Simulation summary

1. Co3Be5 (space group No. 65), (221) surface plane, spin polarisation off: r2SCAN specific surface energy 2.77 J/m^2
2. BaRu4Sn6 (space group No. 121), (211) surface plane: RPBE specific surface energy 0.89 J/m^2